First-principles data

monoclinic AgRhS2 (space group P2_1/m), electrons; HSE06 + spin-orbit coupling; thermopower at 900 K for a doping level of 1e+18 cm⁻³: -657 μV K⁻¹; thermopower at 900 K for a doping level of 1e+19 cm⁻³: -460 μV K⁻¹; thermopower at 900 K for a doping level of 1e+20 cm⁻³: -266 μV K⁻¹; thermopower at 900 K for a doping level of 1e+21 cm⁻³: -108 μV K⁻¹
trigonal BaCrAsO6 (space group P312); r2SCAN+U; heat capacity per unit mass at constant volume and 298 K: 0.453 kJ/(kg K)